Simulation summary

Crystal	Space group	Functional	Result
monoclinic C6H5Ag2ClO5S	P2_1/c, No. 14	r2SCAN+rVV10	average partial charge on silver by Bader partitioning 0.69 e; average partial charge on hydrogen by Bader partitioning 0.32 e; average partial charge on carbon by Bader partitioning 0.08 e; average partial charge on oxygen by Bader partitioning -1.32 e; average partial charge on sulfur by Bader partitioning 3.37 e; average partial charge on chlorine by Bader partitioning -0.23 e
Zn3Mn2Si4O14	C2/c	r2SCAN+U	average partial charge on zinc by Bader partitioning 1.39 e; average partial charge on manganese by Bader partitioning 1.86 e; average partial charge on silicon by Bader partitioning 3.33 e; average partial charge on oxygen by Bader partitioning -1.51 e
trigonal HgSbAs	P3m1, No. 156	r2SCAN+rVV10	average partial charge on mercury by Bader partitioning -0.04 e; average partial charge on antimony by Bader partitioning 0.40 e; average partial charge on arsenic by Bader partitioning -0.36 e
triclinic cerium iridium bromide Ce6IrBr10	P-1, No. 2	r2SCAN+U	average partial charge on cerium by Bader partitioning 1.67 e; average partial charge on iridium by Bader partitioning -2.66 e; average partial charge on bromine by Bader partitioning -0.74 e